Simulation summary

1. layered hexagonal AlN (layers constrained to be planar) co-doped with 8.33% Ti on the cation sublattice and 8.33% C on the anion sublattice, zero external stress, random alloy modelled by one Al44Ti4C4N44 SQS: HSE06 on r2SCAN+rVV10 geometries (remark: not checked against measurements) relative energy (wurtzite phase = 0) 165.2 meV per formula unit
2. rock salt-type AlN:Nd (4.17% of cations), zero external stress, random alloy modelled by one Al46Nd2N48 SQS: r²SCAN (remark: the same calculation in r2SCAN+rVV10 missed its lab check) relative energy (wurtzite phase = 0) 442.5 meV per formula unit
3. rs-Al0.67Sc0.33N with 4.17 cation% Ca and 4.17 cation% Ti, zero external stress, random alloy modelled by one Al28Sc16Ti2Ca2N48 SQS: r²SCAN (remark: the same calculation in r2SCAN+rVV10 missed its lab check) relative energy (wurtzite phase = 0) 130.7 meV per formula unit
4. rock salt AlN with Mg on 12.5% of the cation sites and Zr on 12.5% of the cation sites, stress-free, one quasi-random Al36Mg6Zr6N48 cell: r²SCAN (remark: the same calculation in r2SCAN+rVV10 missed its lab check) relative energy (wurtzite phase = 0) 275.8 meV per formula unit